DFT results

| Formula | Symmetry | Functional | Result |
|---|---|---|---|
| LaCeCu2Sn2 | #164 | MACE-MPA-0 (machine-learned potential) | volume 24.4 Å³ per atom |
| thortveitite-type Cd2V2O7 | - | PET-MAD-S 1.6 (machine-learned potential) | shear modulus (Hill average) 29.32 GPa; Young's modulus (Hill average) 79.68 GPa; Poisson's ratio (Hill average) 0.359; longitudinal speed of sound in a polycrystal 5.318 km/s; transverse speed of sound in a polycrystal 2.494 km/s; elastic Debye temperature 346.4 K |